Calculated properties

At the rev-vdW-DF2 level, a two-dimensional crystal of BN [Fmm2] (layer count 3) shows an ionization potential of 5.88 eV.
At the DFT (PBEsol) level, a Se_N center in Al3GaN4 [P-43m] (1 in every 16 substituted) (remark: doubtful) shows a net spin magnetic moment per cell of 0.124 Bohr magnetons and a largest single-site spin moment (m_max) of 0.007 Bohr magnetons.
At the DFT (PBE) level, InAl3Sb2As2 [Cmm2] shows a bulk modulus B_0 of 53 GPa.
According to RPBE+D3, AlNa3GeSe(0 1 0) surface [Ima2] (20.6 Å slab) has an ionization potential of 2.52 eV.
According to DFT (LDA), Nb substituting for Ti in BaTiO3 [Pmm2] (under -1% of biaxial strain in the (100) plane, 25% Nb) (remark: doubtful) has a net spin magnetic moment per cell of 0.000 Bohr magnetons and a largest single-site spin moment (m_max) of 0.000 Bohr magnetons.
At the HSEsol level, a neutral Zn vacancy (site 3 of 3) in MgCd2Zn3O6 [P3m1] (36-atom cell) (remark: doubtful) shows a net spin magnetic moment per cell of 0.500 Bohr magnetons and a largest single-site spin moment (m_max) of 0.350 Bohr magnetons.
According to LAK, a V_Mo^{0} center in MoWSe4 [P-6m2] ((0001) biaxial strain ε = -1.6%, 24-atom cell, relative to the pure elements) (remark: doubtful: it includes the strain energy of another functional's geometry) has an E_form of 5.33 eV.
At the DFT (r2SCAN) level, a (110) slab of PtSnTe4 (thickness ≈ 11 Å, indexed as {100} in the underlying cubic cell) shows a conduction band minimum below the vacuum level of 4.80 eV.
According to PET-OMAD-S+D3(BJ) (machine-learned potential), MoSeTe [Pm] has a lowest zone-center optical phonon frequency (negative if imaginary) of 102.3 cm^-1.
At the rev-vdW-DF2 level, a sheet of Pt3S2Se4 shows a conduction band minimum below the vacuum level of 4.36 eV.
According to MEAM (force field), the (11-20) surface of FeCo5 [P-6m2] (3.7 Å film) has a surface energy per unit area of 2.18 J/m².
According to hybrid DFT (HSE06), the (11-20) surface of KCaCO3F [P-6m2] (12.7 Å film) has a calculated minimum vertical band gap of 5.625 eV.